Simulation summary

| Crystal | Symmetry | System | observed | Theory | Result |
|---|---|---|---|---|---|
| CaLu3N3 | Pm-3m | no spin | - | r2SCAN | mean atomic volume 16 A^3/atom |
| ZrO2 | P-3m1 | - | ZrO2 (phase not stated): band gap 5.8 eV (gate oxide) | HSE06 | calculated band gap 5.6 eV |
| KFeNiAs2 | I-4m2 | - | - | r2SCAN | ρ_calc 4.86 g/cm³; atomisation energy per atom 3.60 eV/atom; electronic density of states at the Fermi level N(EF) 0.47 per eV per atom |
| AgBiSeCl2 | Cmcm | - | - | r2SCAN | net spin moment 0.0 μB/atom |